r2SCAN+rVV10 gives Au in R-3c a weighted surface energy of the Wulff shape of 1.27 J m-2, a proportion of the equilibrium particle surface occupied by the dominant facet type of 20 %, a flatness of the Wulff polyhedron of 1.16, an elongation of the equilibrium morphology of 1, a sphericity of the Wulff shape of 0.96 and a formation energy of a 5-nanometer particle of 0.230 eV per atom. As measured, Au (Fm-3m) has a mean surface energy of 1.39 J/m² (at the melting point). r2SCAN predicts that LaNi4 in R-3m has a weighted surface energy of the Wulff shape of 0.95 J m-2, a proportion of the equilibrium particle surface occupied by the dominant facet type of 59 %, a flatness of the Wulff polyhedron of 2.89, an elongation of the equilibrium morphology of 1 and a formation energy of a 5-nanometer particle of -0.081 eV per atom. r2SCAN gives Zn7In5N8 in P3m1, trigonal a weighted surface energy of the Wulff shape of 0.65 J m-2, a proportion of the equilibrium particle surface occupied by the dominant facet type of 62 %, a flatness of the Wulff polyhedron of 3.04 and an elongation of the equilibrium morphology of 1. r2SCAN gives V16N17 in P-6m2 a weighted surface energy of the Wulff shape of 1.31 J m-2, a proportion of the equilibrium particle surface occupied by the dominant facet type of 71 %, a flatness of the Wulff polyhedron of 4.44, an elongation of the equilibrium morphology of 1, a sphericity of the Wulff shape of 0.63 and a formation energy of a 5-nanometer particle of -1.122 eV per atom. r2SCAN+rVV10 predicts that TeO2 in P3221, trigonal has a weighted surface energy of the Wulff shape of 0.52 J m-2, a proportion of the equilibrium particle surface occupied by the dominant facet type of 71 %, a flatness of the Wulff polyhedron of 1, an elongation of the equilibrium morphology of 1.96, a sphericity of the Wulff shape of 0.83 and a formation energy of a 5-nanometer particle of -1.023 eV per atom. r2SCAN predicts that Zr5Sn4O15 in P-1, triclinic has a weighted surface energy of the Wulff shape of 0.67 J m-2, a proportion of the equilibrium particle surface occupied by the dominant facet type of 50 %, a flatness of the Wulff polyhedron of 2.27, an elongation of the equilibrium morphology of 1.11, a sphericity of the Wulff shape of 0.77 and a formation energy of a 5-nanometer particle of -2.778 eV per atom. r2SCAN predicts that CaNiSi in P4/nmm, tetragonal has a weighted surface energy of the Wulff shape of 0.81 J m-2, a proportion of the equilibrium particle surface occupied by the dominant facet type of 46 %, a flatness of the Wulff polyhedron of 1.97, an elongation of the equilibrium morphology of 1, a sphericity of the Wulff shape of 0.84 and a formation energy of a 5-nanometer particle of -0.448 eV per atom. r2SCAN+rVV10 predicts that Nb3Se8Br4 in P-1, triclinic has a weighted surface energy of the Wulff shape of 0.20 J m-2, a proportion of the equilibrium particle surface occupied by the dominant facet type of 36 %, a flatness of the Wulff polyhedron of 1.56, an elongation of the equilibrium morphology of 1.5, a sphericity of the Wulff shape of 0.84 and a formation energy of a 5-nanometer particle of -0.747 eV per atom. r2SCAN gives VW3Hg in P4/nmm, tetragonal a weighted surface energy of the Wulff shape of 1.34 J m-2, a proportion of the equilibrium particle surface occupied by the dominant facet type of 65 %, a flatness of the Wulff polyhedron of 3.67, an elongation of the equilibrium morphology of 1, a sphericity of the Wulff shape of 0.69 and a formation energy of a 5-nanometer particle of 0.321 eV per atom. r2SCAN predicts that La3CBi in Pnma (face: (0 1 1)) has a weighted surface energy of the Wulff shape of 0.72 J m-2, a proportion of the equilibrium particle surface occupied by the dominant facet type of 23 %, a flatness of the Wulff polyhedron of 1.06, an elongation of the equilibrium morphology of 1.03, a sphericity of the Wulff shape of 0.96 and a formation energy of a 5-nanometer particle of -0.500 eV per atom. r2SCAN+rVV10 gives Hg4CdTe5 in Ima2, orthorhombic a weighted surface energy of the Wulff shape of 0.16 J m-2, a flatness of the Wulff polyhedron of 1.26 and a formation energy of a 5-nanometer particle of -0.105 eV per atom.